Simulation summary

Within transition-state theory on HSE06-D3(BJ)//r2SCAN+rVV10, the reaction GeCl4(g) → GeCl3* + Cl* (dissociative adsorption) at the two atoms of one dimer (bare Si and bare Si) on hydrogen-passivated (2×1) reconstruction of the silicon (001) surface, outside the reaction site (in-plane supercell area 2.36 nm²) (remark: r2SCAN+rVV10 missed its lab check on barriers) is found to have a log10 of the surface reaction rate constant in s⁻¹, starting from the adsorbed state, at 800 °C of 11.4 and a log10 of the surface reaction rate constant in s⁻¹, starting from the adsorbed state, at 1000 °C of 11.5.